DFT results

rev-vdW-DF2 predicts that CH$_{3}$CH$_{2}$OH on Cl/Mo(110) at an Cl precoverage of 8.9 atoms/nm² (lateral cell area: 1.12 nm²) has a longest C-H bond length within the adsorbate of 1.11 Å, a C-C bond length within the adsorbate of 1.52 Å, a C-O bond length within the adsorbate of 1.43 Å and a O-H bond length within the adsorbate of 0.97 Å.
r2SCAN+rVV10 with HSE06 band edges gives a B$_\text{Bi}$ center in rhombohedral bismuth selenide (remark: a further charge may be stable; this method missed its lab check) an only stable charge of 0.00 e.
transition-state theory on r2SCAN+rVV10 predicts that one triplet O2 molecule in amorphous GeSe2 (at one cell's bottleneck, centred 2.47 Å from the nearest atom of the undisturbed glass, closest contact O to Se 3.01 Å) (remark: not checked against measurements; a learned potential made the glass; the search can miss sites where the gas takes an electron or reacts; the top is approximate, as no saddle converged; uncertain by an order of magnitude or more; a real film may be far more permeable) has a log10 of the permeability in mol/(m s Pa) (that cell's, dilute gas, 25 °C) of -22.0, a log10 of the permeability in mol/(m s Pa) (that cell's, dilute gas, 200 °C) of -19.2 and a log10 of the permeability in mol/(m s Pa) (that cell's, dilute gas, 400 °C) of -17.8.
r2SCAN on r2SCAN+rVV10 geometries predicts that one NH3 molecule in borosilicate glass (Si$_{30}$B$_{8}$O$_{72}$ model, Si:B = 15:4) (remark: not checked against measurements; the glass is a bond-switching model) has a solution energy at the lowest site (from the free gas, negative if bound, median over 5 cells) of -0.83 eV.